Computed values

r2SCAN+rVV10//rev-vdW-DF2 gives Ru(101̄5): cyclo[CH(O)CHCHCHCHCH]* → cyclo[CCHCH(O)CHCHCH]* + H* (remark: not checked against measurements) a reaction energy (each species adsorbed separately) of -0.06 eV.
harmonic transition-state theory on r2SCAN+rVV10//rev-vdW-DF2 predicts that the surface reaction CCHCHCHCCHO_ads → CCCHCHCCHO_ads + H_ads on single-crystal Mo(111) (remark: the same calculation in rev-vdW-DF2 missed its lab check on barriers) has a log10 of the forward rate constant in s⁻¹ (200 °C) of 11.5, a log10 of the forward rate constant in s⁻¹ (300 °C) of 11.8, a log10 of the forward rate constant in s⁻¹ (400 °C) of 12.0 and a log10 of the backward rate constant in s⁻¹ (300 °C, per site at unit coverages) of 4.2.
RPBE gives interstitial C at the coincidence interface of tetragonal MoSi2(110) with β-Si3N4(0001) (Γ = 1/0.53 atoms/nm², 3:1 interface supercell, twisted by 29.9°, Si₃N₄ lattice strained 3.1% and 2.8%) (remark: the same calculation in r2SCAN missed its lab check; an idealized interface, with no sites tried inside the Si3N4; the fracture surfaces are metastable; includes a transfer of charge that parted faces wouldn't have) a Rice-Wang change in the work of separation per solute atom (negative if embrittling) (solute on the Si3N4 fracture surface) of 1.08 eV.
r2SCAN predicts that H interstitial in amorphous In-Ga-Zn-O (In:Ga:Zn = 3:1:2) (hydroxyl form, q = +1, O bound to Ga/In at 1.86/2.11 Å, next-closest O to H 1.53 Å away) (remark: a learned potential made the glass; this method's wavenumbers just missed their lab check) has a harmonic O-H stretch wavenumber of 2714 cm-1, a O-H bond length of 1.015 Å and a Bader charge of H of 0.63 e.
optB88-vdW//rev-vdW-DF2 predicts that Cu(111): cyclo[C(O)CH₂CHCHCHCH₂CH₂CH]* → cyclo[C(O)CH₂CHCHCHCHCH₂CH]* + H* (remark: not checked against measurements) has a reaction energy (each species adsorbed separately) of 0.30 eV.
harmonic transition-state theory on optB88-vdW//rev-vdW-DF2 predicts that the reaction chain-C6* → CCCCC* + C* on Si-terminated MnP-type RhSi(011) (axes b < a < c) (chain-C6: a chain of bare carbon atoms) (remark: the same calculation in rev-vdW-DF2 missed its lab check on barriers) has a log10 of the forward rate constant in s⁻¹ (200 °C) of -8.8, a log10 of the forward rate constant in s⁻¹ (300 °C) of -5.0, a log10 of the forward rate constant in s⁻¹ (400 °C) of -2.3 and a log10 of the backward rate constant in s⁻¹ (300 °C, per site at unit coverages) of 4.1.
rev-vdW-DF2 predicts that the surface step AlH₂(N(CH₃)₃)* → AlH(N(CH₃)₃)* + H* on the Al/Rh-terminated RhAl(110) surface (remark: this method missed its lab check) has an activation barrier from the adsorbed reactant of 0.07 eV.
r2SCAN+rVV10 predicts that a C atom (in C3H8N; bonded to 3 H and N) of reacted Zr(NEtMe)4 (split into C9H24N3Zr (on O and Si) and C3H8N (on Si)) on dried amorphous SiO2, with strained, exposed Si and 1.4 free OH per nm² (coverage 0.69 per nm²) (remark: one small patch, and a learned potential made the glass; the surface is metastable, as it has a lower form; other products may be lower) has a shortest bond length C-H of 1.09 Å, a longest bond length C-H of 1.10 Å, a bond length C-N of 1.46 Å and a height above the adsorbate-free surface's top heavy atom of -0.9 Å.